Crystal & Symmetry & Case & Functional & Remark & E_form [eV] \\
\hline
In2Ga2P3As & Pm & neutral P vacancy (site 6 of 6), 32-atom cell, from the pure elements & vdW-DF-C09 & doubtful: it includes the strain energy of another functional's geometry & 2.02 \\